Calculated properties

1. alpha-gallium nitride, (Cd_Ga + Ca_Ga) complex, charge +1, spin 3/2, about C1 symmetry, nucleus: Ga with 4 N at 1.92 to 1.96 Å, 1.96 Å from the atom with the most spin, the lower in isotropic coupling's size of 2 such: DD-PBE0 on HSE06 geometries (remark: a state with opposed spins is lower; the ground state is unsure) ⁶⁹Ga quadrupolar coupling constant CQ 21.0 MHz, net unpaired spin inside the atomic Voronoi polyhedron -0.007 electrons